Simulation summary

We ran r²SCAN on Ir3Si2 (space group P-3m1) and found that its Ir 5d PDOS at E_F (states/eV/Ir atom) is 0.20 and its Si 3p PDOS at E_F (states/eV/Si atom) is 0.084. When Na3AgPu2S6 (space group C2/m) is calculated with r2SCAN shifted to the HSE06 gap, the long-wavelength refractive index is 2.69, the electronic part of the relative permittivity (ε_el) is 7.26, the optical constant n at 589 nm is 2.42, the birefringence in the long-wavelength limit is 0.570, the birefringence Δn at 589 nm is 0.669 and the lowest photon energy with direct absorption coefficient α_dir ≥ 1 μm⁻¹ is 1.36 eV. When TaNb2Zn (space group P4mm) is calculated with r²SCAN, the σ_abs/V for a small spherical nanoparticle in water at λ = 400–700 nm is 12 μm²/μm³ and the σ_abs/V for a small spherical nanoparticle in water at λ = 700–1350 nm is 3.7 μm²/μm³. We ran r2SCAN+rVV10 on LaAg3(CN)6·3H2O (space group P63/mcm) and found that its occupation n_2p per C atom is 2.5, its carbon 2p band centre (filled states only, valence band top at zero) is -3.65 eV, its occupation n_2p per O atom is 4.9, its oxygen 2p band centre (filled states only, valence band top at zero) is -4.96 eV, its occupation n_2p per N atom is 3.6 and its nitrogen 2p band centre (filled states only, valence band top at zero) is -3.56 eV.